Crystal & Space group & System & Method & Volume per atom [Å³ per atom] \\
\hline
HfZrSi2O8 & P-4m2 & - & SevenNet-0 (machine-learned potential) & 10.4 \\
Pb2MgS2Se & P-3m1 & +2% (0001) biaxial strain & DFT (PBEsol) & 24.2 \\